Simulation summary

According to DFT-r2SCAN, dilute-limit P incorporation in Sr2CuMnO3S (P4/nmm, #129) (remark: it replaces Mn; with a chemical potential of -2.03 eV for the replaced atom) has a solution energy referenced to the solute's elemental chemical potential of -2.12 eV. According to DFT-r2SCAN, a dilute B solute on O's site in Ba2IrO4 (I4/mmm) (remark: with a chemical potential of -1.77 eV for the replaced atom) has a solution energy referenced to the solute's elemental chemical potential of 0.06 eV. At the DFT-r2SCAN level, a dilute Mn solute in A15 Mo3Al (Pm-3n) (remark: it replaces Al; with a chemical potential of -1.03 eV for the replaced atom) shows a solution energy referenced to the solute's elemental chemical potential of 0.33 eV. At the DFT-r2SCAN level, dilute-limit Mn incorporation in L12 YTl3 (remark: it replaces Tl; with a chemical potential of -0.07 eV for the replaced atom) shows a solution energy referenced to the solute's elemental chemical potential of 0.56 eV.